{"compound": "cubic Mo6SbAs", "space_group": "No. 200", "method": "LDA", "heat of formation [eV/atom]": 0.04}